Cs6Br3Cl2 [#12]; r2SCAN+rVV10; CBM effective mass 1.60 m_0
Rb4RuO5 [#5]; DFT (r2SCAN); CBM effective mass 20.00 m_0
V3TeBr4Cl3 [#1]; r2SCAN+U+rVV10; CBM effective mass 16.00 m_0
Tl2VCl6 [#139]; r2SCAN+U+rVV10; CBM effective mass 2.30 m_0